Calculated properties

| Formula | Symmetry | Case | Theory | Remark | Result | experiment |
|---|---|---|---|---|---|---|
| BN | F-43m | C on N's site next to C on N's site, charge +1, spin 1/2, about C2v symmetry, nucleus: B with 2 N at 1.51 Å and 2 C at 1.59 Å, 1.59 Å from the atom with the most spin | DD-PBE0 on HSE06 geometries | - | isotropic ¹¹B hyperfine coupling a -7.33 MHz; axial ¹¹B hyperfine coupling b (A∥ = a + 2b) -1.94 MHz; quadrupole coupling eQVzz/h of ¹¹B 0.87 MHz; net spin on the atom (in its Voronoi cell) -0.015 electrons | - |
| 3C-SiC | F-43m | Fe on Si's site, 3C polytype, charge +2, spin 1, about Td symmetry, nucleus: C with 4 Si at 1.87 to 1.90 Å, 3.62 Å from the atom with the most spin, mean of 12 alike | DD-PBE0 on HSE06 geometries | may be spin-contaminated | isotropic ¹³C hyperfine coupling a 0.51 MHz; axial ¹³C hyperfine coupling b (A∥ = a + 2b) 0.62 MHz; net spin on the atom (in its Voronoi cell) 0.000 electrons | - |
| reaction Ir(EtCp)(chd)* → Ir(cyclo[C(CHCH3)CHCHCHCH])(chd)* + H* on Ir(111) precovered with 5.6 CO per nm² | - | 1.61 nm² cell, chd: 1,3-cyclohexadiene | rev-vdW-DF2 | - | C-H distance in the transition state (breaking bond) 1.52 Å; magnitude of the transition state's imaginary frequency (rigid slab) 825 cm-1; net Bader charge on the adsorbate in the transition state 0.46 e; zero-point correction to the forward barrier -0.15 eV | - |
| transition state of the gas-phase addition MoO2(acac)2 + BCl3 → MoO(BCl2O)(acac)2Cl | - | singlet path, step 2 of 2; acac: acetylacetonate | ωB97X-D3(BJ) | - | B-Cl distance (bond that the reaction breaks) 2.29 Å; B-Cl Mayer bond order (bond that the reaction breaks) 0.36; Mo-Cl distance (bond that the reaction forms) 2.48 Å; Mo-Cl Mayer bond order (bond that the reaction forms) 0.85; B-O distance (bond that the reaction forms) 1.38 Å; B-O Mayer bond order (bond that the reaction forms) 1.13 | - |
| wurtzite AlN | - | Ca–Ca defect pair (Ca_Al–Ca_Al), charge -1, spin 1/2, about Cs symmetry, nucleus: Al with 4 N at 1.84 to 1.89 Å, 1.84 Å from the atom with the most spin, mean of 2 alike | PBEsol on HSE06 geometries | the isotropic part lacks core polarization | isotropic ²⁷Al hyperfine coupling a -21.3 MHz; axial ²⁷Al hyperfine coupling b (A∥ = a + 2b) 0.72 MHz | - |
| gaseous SnEt3 | - | name: triethyltin | binary-encounter-Bethe (BEB) theory on G0W0 levels//ωB97X-D3(BJ) | this method missed its lab check | peak total electron-impact ionization cross section 23.6 Å² | - |
| hydroxylated hexagonal La2O3(0001), with 10.0 OH per nm² | - | surface O atom (bonded to H and 2 La, and to Ta of the adsorbate; donating an H bond to O; level with the adsorbate-free surface's top heavy atom) beside the adsorbed product of the step O-H* + Ta(NtBu)(NEt2)3 → O-Ta(NtBu)(NEt2)2* + HNEt2, coverage 0.83 per nm² | r²SCAN ΔSCF on r²SCAN+rVV10 geometries | its lab check passed, but had no case like this; one of several forms of this termination; the surface is metastable, as it has a lower form; the product may have lower forms; a little less sure, as it converged slowly | core-level O 1s binding energy (from the vacuum level of the adsorbate-free surface, calibrated to one measured line) 534.54 eV | - |
| dissociative electron attachment to gas-phase La(OAc)3 producing La(OAc)2⁻ and OAc | - | - | r²SCAN-D4//ωB97X-D3(BJ) | not checked against measurements | thermochemical threshold energy at 0 K 5.21 eV | - |
| a free-standing (100) film of 8 cation layers cut from tetragonal (P42/nmc) Hf0.5Zr0.5O2 | - | indexed on a 3.6 × 3.6 × 5.2 Å cell, Hf and Zr in alternate planes, with 1 × (O added as a peroxide) on each face per 37 Å² cell | r²SCAN on r²SCAN+rVV10 geometries | not checked against measurements | energy of the crystal that it was cut from relative to the bulk monoclinic (P21/c) phase 113.7 meV per cation | - |
| cubic TaC | Fm-3m, #225 | Cr in solid solution, rich limits set by the pure elements or spontaneous vacancies, ignoring other compounds | RPBE on r²SCAN geometries | not checked against measurements | equilibrium activation energy of diffusion as an interstitial, from its most stable site (Ta-rich) 7.45 eV; equilibrium activation energy of diffusion as an interstitial, from its most stable site (C-rich) 7.87 eV | - |
| the reaction Ti(cyclo[CCHCHCHCHCH])(C6H6)* → Ti(C6H6)* + cyclo[CCHCHCHCHCH]* on Si-terminated TiSi(210) (axes b < c < a) | - | - | optB88-vdW//rev-vdW-DF2 | this method puts whole depositions too far uphill; an adsorbate's ring lies on the surface, and has nearly left its metal | reaction energy (each species adsorbed separately) -0.07 eV | - |
| a single Sn adatom on Rh(100) | - | - | r²SCAN+rVV10 | this method missed its lab check on barriers; the program warned about an electronic state | hopping diffusion barrier in the easiest direction 0.753 eV | - |
| Co diffusion along the coincidence interface of Ru(0001) with β-Si3N4(0001) | - | matched at 25:3 surface cells, rotated by 30°, Si3N4 strained by 2.6% and 2.6% | RPBE | the same calculation in r2SCAN missed its lab check; an idealized interface | activation energy including any defect formation (along [2-1-10]) 3.02 eV; activation energy including any defect formation (along [01-10]) 3.02 eV; activation energy in the easiest direction minus the bulk's -1.57 eV; activation energy in the easiest direction minus the bulk's, plus the segregation energy -2.22 eV | - |
| H-passivated InP(001) with a 2×2 reconstruction | - | reaction SiH4(g) + H* → SiH3* + H2(g) (exchange with a surface group; the molecule's H atom bonds to the surface group's H atom, and the rest of the molecule stays on the surface) at a surface P atom, one H on each dimer, 1.39 nm² cell | RPBE//r²SCAN+rVV10 | not checked against measurements | activation barrier (from the adsorbed state) 1.24 eV; transition-state energy (relative to the separated reactants) 1.43 eV; overall barrier (largest rise from any state to a later one, desorption included) 1.43 eV | - |
| thermal ALD of Ni on Ni(111) from Ni(tmeda)Cl2, then O2, then NH3 | - | doses: 10 Pa for 2 s then 100 Pa for 10 s then 100 Pa for 10 s, with 5 s purges, tmeda: tetramethylethylenediamine | a mean-field microkinetic model on r²SCAN+rVV10//rev-vdW-DF2 (worse than guessing on published processes) | this model missed its lab check; the model has no sink for the precursor's carbon, so any that stays limits growth; the precursor may be bound too weakly, as this method favours another spin; saturation is unsure, as dense layers rebuild the surface; no growth of Ni, with solid C favoured; that may be false, as this functional puts deposition too far uphill | net Ni growth per cycle (200 °C) 0.00 atoms/nm² | - |
| amorphous indium gallium oxide with an atomic In:Ga ratio of 1:5 | - | O atom (bonded to 1 In and 2 Ga at 1.89 to 2.17 Å), defect-free, quenched sample 4 | r2SCAN meta-GGA | such values missed their lab check; a learned potential made the glass | quadrupole coupling C_Q of ¹⁷O 3.82 MHz; field-gradient asymmetry η 0.15 | - |
| originally adsorbate-free Ge(100) with buckled dimer rows in p(2×2) order, with 9.4 Cl nm⁻² added by adsorption | - | reaction Cl(g) → Cl(surface), 1.28 nm² cell | HSE06//r²SCAN+rVV10 | r2SCAN+rVV10 missed its lab check on metals; a rebuilt layer, which a real surface needn't reach | mean reaction energy (from zero up to this coverage) -2.98 eV | - |
| Nb4N3 | I4/mmm | interstitial F, another low site, F next to 6 Nb and 12 N, 2.07 Å from the nearest ideal Nb site | r2SCAN meta-GGA | - | Bader charge of F -0.87 e; Bader volume of F 10.0 Å³ | - |
| N/Mo(211) with 2.1 N atoms nm⁻² adsorbed on the originally clean surface | - | reaction 1/2 N2(g) → N(surface), 0.97 nm² cell | r²SCAN+rVV10 | this method missed its lab check; its electronic state is in doubt; r2SCAN+rVV10's magnetism here may be an artefact | mean reaction energy (from zero up to this coverage) -1.65 eV; mean reaction energy (from 1.0 per nm² up to this coverage) -1.76 eV | - |
| rutile TiO2 | P42/mnm, #136 | Os at the Ti position (Os_Ti), net spin 0 μB at charge +4 and 1 μB at charge +3 | DD-r²SCAN + one-dimensional multiphonon theory with HSE06 coupling | an unsure charge correction; depends on the cell's size; the host also self-traps holes; other routes probably dominate; such values missed their lab check badly, and real capture can be far faster | direct multiphonon capture cross-section at 300 K (hole capture at charge +3) 4.5e-19 cm² | - |
| hexagonal Co | P63/mmc, #194 | (30-32) slab, unreconstructed, terrace ending in a close pair of planes, vicinal to (10-11), lowest-energy edge termination in PBEsol, whose least coordinated atom is Co with 8 neighbours | r²SCAN+rVV10 on rescaled PBEsol geometries | not checked against measurements; a single point with large forces left, so relaxing it would change the energy | surface energy 2.86 J/m² | Co (Fm-3m): mean surface energy 1.95 J/m² (solid-vapour, near melting point) |
| (101) surface of α-cristobalite SiO2 with 4.9 Q³ silanols/nm² | - | band of the skeletal bend at CH bonded to two C and Ru (mixed with the Ru-C stretch of C bonded to O and Ru; skeletal bend at Ru bonded to six C and O; the lower in wavenumber of 2 such; one mode per cell) at the reacting site after the step Ru(chd)(CO)3 → Ru(chd)(CO)2* + CO (chd = 1,3-cyclohexadiene), 1.6 nm² cell | r²SCAN+rVV10 | such values missed their lab check in r2SCAN+rVV10; the product may have lower forms | harmonic wavenumber 548 cm-1 | - |
| hexagonal Al5W | P6322, #182 | rearranged defect that started as C on the W site | DFT (PBEsol) | not checked against measurements; a host atom left its site as it relaxed | formation energy relative to that of C's most stable site (extreme Al-rich limit, where a native defect costs no energy) 0.20 eV; formation energy relative to that of C's most stable site (extreme W-rich limit, where a native defect costs no energy) 2.66 eV; formation energy relative to that of C's most stable site (chemical potentials midway between their two extremes) 1.43 eV | - |
| substitutional W at the Ir site of the Σ5 (310)[001] symmetric tilt grain boundary in CsCl-type IrAl | - | substituting for Ir 2.1 Å from the boundary plane, one solute atom per 0.85 nm² | r2SCAN meta-GGA | not checked against measurements | segregation energy from a substitutional site in bulk IrAl (negative if bound) 0.86 eV | - |
| a Ge dangling bond (backed by two Si and one Ge) near the interface of SiO2 on relaxed Si0.5Ge0.5(001) | - | 0.9 Å into the Si0.5Ge0.5 from interface 1, total charge 0, reaction: Ge• + H2S → Ge-SH + H | r2SCAN meta-GGA | one path at one site in one model; the released atom ends up bonded, not free; not checked against measurements | reaction energy (final less initial state) 0.29 eV | - |
| the aqueous equilibrium [Hf(OH)4(H2O)2] + C6H5NO2 ⇌ [Hf(C6H4NO2)(OH)3(H2O)2] + H2O | - | ligand, in any protonation state: picolinate | PBE0-D3(BJ)/SMD//B3LYP-D4 with 12 explicit outer waters | not checked against measurements, and ωB97M-V/SMD's mean absolute error on binding constants is 2.5 log units | log10 of the equilibrium constant at 25 °C 4.3 | - |
| a single Ni adatom on Ag(111) under 3% of biaxial compression | - | - | transition-state theory on r²SCAN+rVV10 | not checked against measurements; only a scale, as the barrier is under 3 kT | rate per path of hopping in the easiest direction (25 °C) 2.4e+11 s⁻¹; rate per path of hopping in the easiest direction (100 °C) 3.7e+11 s⁻¹; rate per path of hopping in the easiest direction (250 °C) 5.9e+11 s⁻¹; rate per path of hopping in the easiest direction (400 °C) 7.8e+11 s⁻¹ | - |
| exchange reaction TiHF3(g) + SiH4(g) → TiH2F2(g) + SiH3F(g) | - | - | transition-state theory with Eckart tunneling on CCSD(T)//ωB97X-D3(BJ) | not checked against measurements; its basis overbinds saddles with such heavy atoms, so the barrier is probably too low | log10 of the rate constant in cm³ molecule⁻¹ s⁻¹ (100 °C, high-pressure limit) -24.8; log10 of the rate constant in cm³ molecule⁻¹ s⁻¹ (200 °C, high-pressure limit) -22.3; log10 of the rate constant in cm³ molecule⁻¹ s⁻¹ (300 °C, high-pressure limit) -20.6; log10 of the rate constant in cm³ molecule⁻¹ s⁻¹ (400 °C, high-pressure limit) -19.4 | - |
| a shorted capacitor of wurtzite Al0.67Sc0.33N (0001) between Mo(110) electrodes | - | 8 cation planes thick, ordered alloy with zigzag chains of the rarer cation, bcc Mo strained to fit the film, abrupt single-domain model, with 1/3 H added for each outermost cation at its top interface, polarized toward the top interface | PBEsol on r²SCAN+rVV10 geometries | the same calculation in HSE06 missed its lab check | electron barrier (interface that the polarization points away from) 0.85 eV; electron barrier (interface that the polarization points toward) 1.15 eV; hole barrier (interface that the polarization points away from) 2.02 eV; hole barrier (interface that the polarization points toward) 1.73 eV | - |
| a-In–Ga–Zn–O with cation ratio In:Ga:Zn = 3:2:1 | - | Ga atom (neighbours O at 1.87, 1.88, 1.90, 1.91 and 2.15 Å; nearest metal Zn at 3.02 Å), defect-free, quenched sample 6 | LAK ΔSCF on r²SCAN geometries | not checked against measurements; a learned potential made the glass | core-level Ga 2p binding-energy shift (relative to its element's mean in the defect-free film) -0.11 eV | - |
| clean wz-ZnO(10-10) surface | - | surface Zn atom (bonded to 2 O, and to 2 F of the adsorbate; 0.2 Å above the adsorbate-free surface's top heavy atom) beside intact adsorbed MoF6, coverage 0.75 per nm² | r²SCAN+rVV10 | at best metastable, as a reacted form is lower; a bond of the surface opens | bond length Zn-O 1.96 Å; bond length Zn-F (to the adsorbate) 2.09 Å | - |
| an O vacancy near the interface of amorphous Hf0.5Zr0.5O2 on amorphous SiO2 | - | 5.4 Å into the amorphous SiO2 from interface 1, total charge 0, reaction: Si-Si + H2 → Si-H + H-Si | r²SCAN + transition-state theory with a kT/h prefactor | one path at one site in one model; the products have a lower arrangement; not checked against measurements | log10 of the zero-point-corrected reverse rate per second (at 125 °C) -7.7; log10 of the zero-point-corrected reverse rate per second (at 400 °C) 1.0 | - |